DFT results

HSE predicts that cubic Ga4InMgS8 (space group F-43m) (uniaxially strained by -1% along [111]) has a calculated bandgap energy of 0.00 eV.
HISS predicts that SrGaAlTeSe3 (space group Aem2) has a calculated bandgap energy of 2.69 eV.
HSE gives trigonal Ge8SiSn3 (space group P3m1) a calculated bandgap energy of 0.00 eV.
HSE predicts that NbTaW4 (space group Cmmm) has a calculated bandgap energy of 0.00 eV.
AM05 predicts that perovskite lanthanum indium oxide (uniaxially strained by -2.25% along [100]) has a calculated bandgap energy of 2.92 eV.
GLLB-SC gives triclinic Br4CaCl2Li2Mg (space group P1) (uniaxially strained by +1% along [010]) a calculated bandgap energy of 8.03 eV.
DD-r2SCANH predicts that monoclinic strontium dialuminate (SrAl4O7) (space group C2/c) (uniaxially strained by -2% along [010]) has a calculated bandgap energy of 7.87 eV. In experiments on SrAl4O7 (C2/c), the optical gap is 5.11 eV (powder, doped with 15% Dy3+, combustion synthesis, UV absorption).
rev-vdW-DF2 predicts that trigonal Pt3S8Zr (space group P-3m1) (remark: doubtful: the gap is so narrow that the bands may be crossed or inverted) has a calculated bandgap energy of 0.11 eV.